## orthorhombic TaNbO5 (Pmc21)
PBEsol results
calculated smallest direct gap: 2.684 eV

## tetragonal Ba2ZrTiO6 (P4/mmm), -3% axial strain in the [110] direction
r²SCAN results
volume: 14 Å³ per atom

## CrCl3, 2D sheet, isotropic in-plane strain of +3%
PBEsol results
lowest optical phonon at the zone centre (negative if imaginary): 100.9 cm⁻¹

## hexagonal WN (P63mc)
r2SCAN+rVV10 results
calculated band gap: 0.0 eV